First-principles data

Calculations on cyclo[C(CHC)CHCHCHCHCH](ads) + O(ads) → cyclo[C(CHC)CHCCHCHCH](ads) + OH(ads) on Ru(0001) with harmonic transition-state theory on RPBE//rev-vdW-DF2 yield a log10 of the forward rate constant in s⁻¹ (200 °C, per site at unit coverages) of -5.2, a log10 of the forward rate constant in s⁻¹ (300 °C, per site at unit coverages) of -2.0, a log10 of the forward rate constant in s⁻¹ (400 °C, per site at unit coverages) of 0.2 and a log10 of the backward rate constant in s⁻¹ (300 °C, per site at unit coverages) of 6.3.

With harmonic transition-state theory on r2SCAN+rVV10//rev-vdW-DF2, we obtain for the elementary step N(CH3)3* + * → CH3N(CH2)CH3* + H* on Mo(110) (remark: the same calculation in rev-vdW-DF2 missed its lab check on barriers) a log10 of the forward rate constant in s⁻¹ (200 °C) of 7.6, a log10 of the forward rate constant in s⁻¹ (300 °C) of 8.4, a log10 of the forward rate constant in s⁻¹ (400 °C) of 9.1, a log10 of the backward rate constant in s⁻¹ (300 °C, per site at unit coverages) of 0.2 and a log10 of the reaction probability per collision from the gas (300 °C) of 0.0.